Calculations on the band of the O-H stretch of OH bonded to Hf (one mode per cell) at the reacting site after the step O-HfI3* + H2O → O-HfI2(OH)* + HI (earlier: HfI4 binds at O-H and loses I as HI) on hydroxylated (101) face of α-cristobalite SiO2 with 4.9 OH nm⁻² present as single silanols (slab model with a cell area of 1.6 nm²) with r2SCAN+rVV10 (remark: such values missed their lab check in r2SCAN+rVV10; the product may have lower forms) yield a harmonic vibrational frequency of 3806 1/cm, a ν_anh (Morse estimate) of 3621 1/cm and a harmonic frequency with H replaced by D of 2770 1/cm.